| crystal | system | method | minimum Cl_ads–Cl_surf bond length [Å] | length of the shortest O-H···Cl H-bond, measured from the surface H atom to the acceptor [Å] |
|---|---|---|---|---|
| atomic Cl adsorbed on chlorinated α-Al2O3(0001), with 5.1 terminal Cl and 5.1 bridging OH per nm² | coverage of 0.73 nm⁻² | r²SCAN+rVV10 | 2.69 | 1.95 |